DFT results

Within DFT (PBE), Na2LiCo3O6 (C2/m, no. 12) is found to have a cell volume per atom of 9.2 Å^3/atom.
Within PET-OMat-S (machine-learned potential), HfRhGe (P-62m, no. 189) (biaxial ε∥ = -1.5%, (10-10) plane) is found to have a cell volume per atom of 16.4 Å^3/atom.
WZr2SnS8 (Pm) (at 4 GPa) was studied in rev-vdW-DF2, where its cell volume per atom equals 20.3 Å^3/atom.
Al4Br7 (R-3m) was studied in PET-MAD-S 1.6 (machine-learned potential), where its cell volume per atom equals 32.4 Å^3/atom.
TaWTe4 (P-6m2, no. 187) was studied in rev-vdW-DF2, where its cell volume per atom equals 26.2 Å^3/atom.
Within MACE-MPA-0 (machine-learned potential), Al2NP (R3m, no. 160) (biaxial ε∥ = -1.5%, (0001) plane) is found to have a cell volume per atom of 14.8 Å^3/atom.
Within SevenNet-l3i5 (machine-learned potential), MnZnOS (P3m1, no. 156) (under uniaxial strain of -1.5% in the [0001] direction) is found to have a cell volume per atom of 16.9 Å^3/atom.
Within PET-OMAD-S (machine-learned potential), Ir2Cu3Al3 (P-6m2, no. 187) (at 2 GPa) is found to have a cell volume per atom of 14.1 Å^3/atom.